Calculated properties

crystal, system, method, remark, NQCC C_Q for ¹⁷O [MHz], EFG tensor asymmetry
amorphous InGaZnO4 cooled from the melt at 270 K/ps, "O atom (bonded to 3 In and 1 Zn; 3.53 Å from the defect) at interstitial H (charge -1; as a hydroxyl; nearest metals Zn at 2.5 Å, In at 2.5 Å, In at 2.7 Å, Zn at 2.7 Å and Zn at 2.8 Å)", r2SCAN, "such values missed their lab check; a learned potential made the glass; the structure isn't a minimum in HSE06; it may ionize in a larger cell; metals trap two of the electrons, and in HSE06 such forms are almost never as stable as charge +1; includes a lasting rearrangement of the glass", 2.40, 0.57